Computed values

[harmonic transition-state theory on rev-vdW-DF2] the reaction CH3C(CH2)CHC(CH2)(CH3)O* → CH3C(CH)CH2* + CH3C(CH2)O* on Ru(10-15) (remark: this method missed its lab check on barriers): log₁₀ of the forward rate constant kf (s⁻¹) at 200 °C = 5.8, log₁₀ of the forward rate constant kf (s⁻¹) at 300 °C = 7.1, log₁₀ of the forward rate constant kf (s⁻¹) at 400 °C = 8.0, log10 of the reverse reaction rate per site in s⁻¹ at unit coverages and 300 °C = -1.5
[harmonic transition-state theory on optB88-vdW//rev-vdW-DF2] *CH₃C(O)O + *O → *CH₂C(O)O + *OH on Mo(110) (remark: the same calculation in rev-vdW-DF2 missed its lab check on barriers): log10 of the forward rate coefficient in s⁻¹ per surface site at 200 °C, for unit coverages of the reactants = -1.3, log10 of the forward rate coefficient in s⁻¹ per surface site at 300 °C, for unit coverages of the reactants = 1.1, log10 of the forward rate coefficient in s⁻¹ per surface site at 400 °C, for unit coverages of the reactants = 2.8, log10 of the reverse reaction rate per site in s⁻¹ at unit coverages and 300 °C = 9.2
[harmonic transition-state theory on RPBE//rev-vdW-DF2] the reaction CH3CH2CH2CH2* → CH3CH2CH2CH* + H* on Ni(111): log₁₀ of the forward rate constant kf (s⁻¹) at 200 °C = 9.4, log₁₀ of the forward rate constant kf (s⁻¹) at 300 °C = 10.1, log₁₀ of the forward rate constant kf (s⁻¹) at 400 °C = 10.6, log10 of the reverse reaction rate per site in s⁻¹ at unit coverages and 300 °C = 7.3